DFT results

bare Cu(111), (cyclopentadienyl)trimethoxohafnium adsorbed on a full inhibitor layer of acetylacetone (enol) (bound by Hacac → C5H7O2* + ½ H2; 2.7 per nm²), less one molecule per cell,, 1.48 nm² cell by r2SCAN+rVV10 (remark: the inhibitors move aside, over an unknown barrier) => shortest distance from the molecule's O to the surface's Cu 2.06 Å, shortest distance from the molecule's Hf to the surface's Cu 2.89 Å, height of the precursor's Hf above the undisturbed layer's top heavy atom -0.9 Å, net Bader charge of the adsorbed molecule -0.15 e